Q: What does GGA-PBEsol give for rhombohedral Ti5C2N3 [R-3m] ((0001) in-plane biaxial strain of -3%)?
A: The a-axis length is 2.909 Å, the lattice parameter c is 37.43 Å, the volumetric mass density is 5.548 g cm⁻³, the average distance from each atom to its closest neighbor is 2.085 Å, the min. Ti–1NN distance is 2.076 Å and the largest Ti–ligand distance in the first coordination shell is 2.106 Å.

Q: What does GGA-PBE give for trigonal TiSiC2 [P3m1] (external pressure of 12 GPa)?
A: The a-axis length is 3.136 Å, the lattice parameter c is 10.46 Å, the volumetric mass density is 3.726 g cm⁻³, the average distance from each atom to its closest neighbor is 1.911 Å, the min. C–1NN distance is 1.863 Å and the largest C–ligand distance in the first coordination shell is 2.048 Å.